Crystal; System; Functional; Remark; Solute binding energy relative to a substitutional site in bulk Cu, negative if bound [eV]
Ru at the Σ5 (210)[001] symmetric tilt grain boundary in fcc Cu; substituting on the most compressed Cu site, one solute atom per 0.86 nm²; r2SCAN meta-GGA; this method missed its lab check; 0.03